compound	space group	functional	result	measured
CsTlPo	No. 215	DFT-PBE	volume 50 Å³ per atom	-
Mn2FeNi	No. 123	DFT-r2SCAN	net magnetic moment 2.8 μB per atom	-
Nb9Cu	No. 166	DFT-r2SCAN	volume 17 Å³ per atom	-
NaCuNb2S4	P2/m	DFT-r2SCAN	net magnetic moment 0.0 μB per atom	-
Nb3VO6	No. 148	DFT-PBE	volume 13 Å³ per atom	-
Li2GaAlS4	Pc	DFT-PBE	formation energy -1.2 eV per atom	-
Cs2PoBr6	No. 225	r2SCANh	theoretical least direct gap 3.63 eV; density 4.58 g/cm³	density = 4.75 g/cm³ (face-centered cubic)
Pt8Sb6Te2Cl3	No. 164	DFT-r2SCAN	net magnetic moment 0.0 μB per atom	-